First-principles data

We ran HSE on karelianite (V$_2$O$_3$) and found that its largest on-site spin moment is 1.674 Bohr magnetons. As measured, it has an ordered moment of 1.2 μB (for V).
When Cd$_2$MnTe$_3$ (space group P6$_3$mc) is calculated with DFT-LDA (remark: not the ground state), the largest on-site spin moment is 4.223 Bohr magnetons.